DFT results

| Crystal | System | Method | Remark | Log10 of the uptake rate on Ru(0001) over that on HfO2 (150 °C) | Log10 of the uptake rate on Ru(0001) over that on HfO2 (250 °C) |
|---|---|---|---|---|---|
| bare Ru(0001) vs. a-HfO₂ (6.7 OH/nm²) | initial uptake of HfCl4 after the inhibitor trimethylamine (100 Pa; a layer with a one-molecule gap in each cell wherever it stays), at 10 Pa precursor | transition-state theory on rev-vdW-DF2//r2SCAN+rVV10 (no better than guessing on published processes) | this method missed its lab check on sticking probabilities; first steps on ideal surfaces, not a film's selectivity; one patch of a glass that a learned potential made; this approach missed its lab check on selectivity; uptake on HfO2 may be too high; uptake on Ru(0001) may be too high | 0.0 | 0.0 |